low-density non-crystalline InGaZnO₄ (mass density 5.53 g/cm³), O atom (neighbours Ga at 1.87 Å (which has 4 O), Zn at 2.01 Å (4 O), In at 2.20 Å (5 O); 3.89 Å from the defect) at an O vacancy holding one H (charge -1; as H on metal; the missing O was bonded to 3 In and 1 Ga; nearest metals Ga at 2.0 Å, In at 2.2 Å, In at 2.3 Å, In at 2.7 Å and In at 3.0 Å) by r2SCAN (remark: such values missed their lab check; a learned potential made the glass; metals trap two of the electrons, and in HSE06 such forms are almost never as stable as charge +1) -> ¹⁷O NMR quadrupolar coupling parameter C_Q 3.92 MHz, quadrupolar asymmetry 0.15
isolated Mo adatom on one Cu layer pseudomorphic with Rh(111) by PBEsol (remark: the same calculation in r2SCAN+rVV10 missed its lab check on metal adatoms; the adatom is metastable, as it's lower once it enters or rearranges the surface; it's partly embedded in the top layer; the added element's arrangement is assumed) -> energy change on adsorbing an isolated atom on the surface (negative if bound) -4.322 eV
pristine Ru(0001), one impact of a neutral 25 eV Cl atom, at normal incidence, aiming point 0.1 Å from the highest Ru atom, line of incidence 0.10 Å from surface Ru and 1.48 Å from Ru at a depth of 2.0 Å, substrate at 0 K, depths relative to the highest substrate atom, positive into the substrate by r2SCAN molecular dynamics (remark: one trajectory, not a mean) -> potential energy change at 0.7 fs -1.77 eV, potential energy change at 5.9 fs -2.85 eV, potential energy change at 11 fs -3.23 eV, potential energy change at 16.4 fs 8.08 eV, potential energy change at 19.6 fs 18.45 eV, potential energy change at 29.2 fs 0.04 eV
iridium (Fm3̄m, no. 225), pair of nitrogen interstitials, pair at 2.21 Å in a cell of 108 lattice sites, bridged by 2 host atoms, 4 Ir in the first shell of each N by PBEsol on rescaled r2SCAN geometries (remark: not checked against measurements; the interaction reaches far, so further shells and periodic images may matter) -> binding energy (positive for attraction) -0.444 eV
[NbO(O₂)(OH)(H₂O)₃](aq) + H₂O₂(aq) = [Nb(O₂)₂(OH)(H₂O)₃](aq) + H₂O, ligand, in any protonation state: peroxide by DLPNO-CCSD(T)/CBS//B3LYP-D4 plus ωB97M-V/SMD solvation with no outer waters (remark: not checked against measurements, and ωB97M-V/SMD's mean absolute error on binding constants is 8.1 log units) -> log K value for the reaction at 25 °C 2.7
an extra In atom in amorphous SiO2, charge 0, mean over cells' lowest sites by r2SCAN (remark: a learned potential made the glass) -> net Bader charge of In 0.15 e, total spin magnetic moment 1 μB
gas-phase dissociation PGMEA → CH3OCH2CH(O)CH3 + CH3CO, parent molecule: 1-methoxy-2-propyl acetate by PBE0-D3(BJ)//ωB97X-D3(BJ) (remark: not checked against measurements) -> bond strength (BDE, 0 K) 4.13 eV
wurtzite GaN (P63mc), Si on N's site, net spin 0 μB at charge +3 and 1 μB at charge +2 by HSE06 (remark: it has rearranged away from the named sites; one charge is never the lowest (negative U); the same atoms are lower as another defect; from an extrapolated curve; such barriers missed their lab check, and real ones can be far lower) -> classical thermal barrier for electron capture from the 1D configuration-coordinate model, starting charge state +3 0.50 eV
cubic gallium phosphide, O in an interstitial position (Oᵢ), uncharged defects at 1E20/cm3, 300 K, relaxation-time approx. by r2SCAN + T-matrix and Boltzmann transport (remark: this method missed its lab check; rough, as an atom is too loosely held to be harmonic) -> frequency below which phonons carry 50% of the heat 1.8 THz, phonon mean free path at 50% cumulative thermal conductivity 550 nm
Σ29 (520)[001] symmetric tilt grain boundary in rock-salt TiN by r2SCAN + Landauer transport (remark: this method missed its lab check on pure metals' clean boundaries; may not be converged) -> AR 1.53 fΩ m², ⟨R⟩, average electron reflection probability 64.9 %, conductance per area from the Landauer formula 0.4228 ×10¹⁵ S/m²
RuOI₂ + O channel of gas-phase RuO₂I₂ dissociation by CCSD(T)//ωB97X-D3(BJ) (remark: not checked against measurements; some of this molecule's thresholds have a large triples correction; a ground state's spin is unsure) -> bond strength (BDE, 0 K) 4.27 eV
elementary step CH₃F* → CH₃* + F* over the silicon-terminated (021) facet of C49-phase TiSi₂ (axis convention a < c < b) by harmonic transition-state theory on r2SCAN+rVV10//rev-vdW-DF2 (remark: the same calculation in rev-vdW-DF2 missed its lab check on barriers) -> lg(k_fwd/s⁻¹) at 200 °C 4.5, lg(k_fwd/s⁻¹) at 300 °C 5.9, lg(k_fwd/s⁻¹) at 400 °C 6.9, base-10 logarithm of the per-site reverse rate constant in s⁻¹ at 300 °C and unit coverages -16.8, log10 of the reactive sticking probability at 300 °C -6.5
tetragonal HfO₂ (P42/nmc) whose cation sites are 3.12% La and 3.12% Gd and whose O sites are 1.56% vacant for charge compensation, stress-free, Hf₃₀LaGdO₆₃ SQS supercell, one configuration by LDA (remark: not checked against measurements; the tetragonal cell is distorted, and is tetragonal only on average; 4f levels left out) -> calculated band-gap energy (counting any defect levels) 4.2 eV
W_6/ZnO(101̄0) (wurtzite, bare surface), before reaction with the surface by PBEsol (remark: the same calculation in r2SCAN+rVV10 missed its lab check; a larger cell may hold a lower, longer shape; rests on an intact structure that is metastable against reacting with the surface; the flat form isn't level) -> energy of the heaped or upright form less the flat-lying form -1.78 eV
CuAu-type InGaAs₂, O replacing As (O_As), In and Ga in alternate (001) planes (the real alloy is mostly random), charge +1, Cs symmetry, local vibrational mode: the highest of 2, mainly a stretch of Ga-O by r2SCAN -> harmonic vibrational wavenumber 452 cm⁻¹, harmonic wavenumber for a supercell of 64 lattice sites with single-k-point sampling 455 cm⁻¹, harmonic wavenumber after ¹⁶O → ¹⁸O isotopic substitution of the defect's oxygen 429 cm⁻¹
HZO (Pc, no. 7), W replacing Hf (W_Hf), N↑ − N↓ equivalent to 1 μB at q = +1 and 2 μB at q = 0 by DD-r2SCAN (remark: the host also self-traps holes; such barriers missed their lab check, and real ones can be far lower) -> activation barrier for capture of a hole at charge 0, Marcus model 1.89 eV
amorphous Si3N4 with 4.3 NH2 and 4.3 NH per nm², (1-ethyl-1,4-cyclohexadiene)(ethylbenzene)ruthenium adsorbed on a full inhibitor layer of acetylacetone (enol) (bound by Hacac + NH2* → C5H7O2* + NH3; 3.4 per nm²), 1.16 nm² cell by rev-vdW-DF2//r2SCAN+rVV10 (remark: not checked against measurements; crowded by its periodic images; one patch of a glass that a learned potential made; the slab has a lower form) -> E_ads of the molecule (negative = bound) -0.83 eV
pristine Cu(111), RuO4 adsorbed on a full inhibitor layer of methanethiol (bound by MeSH → CH3S* + ½ H2; 6.1 per nm²), less one molecule per cell,, 1.48 nm² of surface per supercell by r2SCAN+rVV10 (remark: not checked against measurements; the inhibitors move aside, over an unknown barrier) -> E_ads of the molecule (negative = bound) -3.01 eV
reaction Ta(N(CH3)2)2(NH3)* → Ta(HN(CH3)2)(N(CH3)2)(NH2)* on N-terminated ε-TaN(10-11) by harmonic transition-state theory on optB88-vdW//rev-vdW-DF2 (remark: the same calculation in rev-vdW-DF2 missed its lab check on barriers) -> lg(k_fwd/s⁻¹) at 200 °C 1.2, lg(k_fwd/s⁻¹) at 300 °C 3.4, lg(k_fwd/s⁻¹) at 400 °C 4.9, log10(k_−1/s⁻¹), reverse step, T = 300 °C 2.9
amorphous 2:1:2 indium-gallium-zinc oxide, In atom (bonded to 5 O; 3.27 Å from the defect) at an O vacancy holding one H (charge +1; as H on metal; the missing O was bonded to 3 In; nearest metals In at 2.1 Å, In at 2.1 Å, In at 2.6 Å, In at 3.3 Å and Zn at 3.5 Å) by r2SCAN (remark: not checked against measurements; a learned potential made the glass; without the cell's charged background, about 0.2 eV higher per unit of positive charge; with the core hole its sign may differ) -> initial-state In 1s core-level shift (CLS) from the mean In binding energy in the defect-free film 0.04 eV, change in the atom's initial-state In 1s binding energy on introducing the defect 0.06 eV
SiHCH₃(ads) → SiCH₃(ads) + H(ads) on Si-terminated tetragonal WSi₂(112) by rev-vdW-DF2 (remark: not checked against measurements) -> energy of reaction with all species adsorbed separately -0.24 eV
gaseous ZnEt2(SMe2), name: (dimethyl sulfide)diethylzinc by PBE0-D3(BJ)//ωB97X-D3(BJ) (remark: not checked against measurements; more diffuse functions might bind the anion more; the ion is at best metastable) -> VDE of the anionic complex of weakly interacting fragments 0.24 eV
bixbyite indium oxide, complex of W replacing In and interstitial O (W_In–Oᵢ), net charge +1, at the In lattice position having 6 O atoms 2.13 to 2.23 Å away by r2SCAN -> Bader atomic charge at a single O site (distance to defect centre: 3.2 Å) -1.25 e, q_Bader(In) averaged over 2 atoms 3.2 Å from the defect center 1.94 e, Bader atomic charge at a single O site (distance to defect centre: 3.3 Å) -1.27 e, q_Bader(O) averaged over 3 atoms 3.4 Å from the defect center -1.27 e, Bader atomic charge at a single O site (distance to defect centre: 3.6 Å) -1.28 e, Bader atomic charge at a single In site (distance to defect centre: 3.8 Å) 1.93 e
gaseous AlF(OH), name: fluoro(hydroxo)aluminium by binary-encounter-Bethe (BEB) theory on Hartree-Fock orbitals with an ωB97M-V threshold (remark: not checked against measurements) -> total electron impact ionisation cross-section at 70 eV 5.20 Å², total electron impact ionisation cross-section at 100 eV 5.25 Å², total electron impact ionisation cross-section at 200 eV 4.43 Å², total electron impact ionisation cross-section at 500 eV 2.75 Å², total electron impact ionisation cross-section at 1000 eV 1.71 Å²